Calculated properties

With r2SCAN, we obtain for TaRu3 (I4/mmm) a density of states N(E) averaged over approximately EF ± 0.2 eV of 0.986 states/eV per atom, an average band velocity magnitude at EF of 4.562 10⁵ m/s, a GH of 138.3 GPa, a VRH Young's modulus of 359.1 GPa, an elastic modulus C11 of 407.3 GPa and an elastic modulus C12 of 261.7 GPa. Calculations on TaPdCuIn (F-43m) with LDA yield a density of states N(E) averaged over approximately EF ± 0.2 eV of 0.486 states/eV per atom and an average band velocity magnitude at EF of 4.439 10⁵ m/s. Calculations on ScPtCuGa (#216) with PBEsol yield a density of states N(E) averaged over approximately EF ± 0.2 eV of 0.468 states/eV per atom and an average band velocity magnitude at EF of 5.631 10⁵ m/s. Calculations on VSe5 (#63) (ferromagnetic) with rev-vdW-DF2 yield a volume of 23.7 Å3/atom.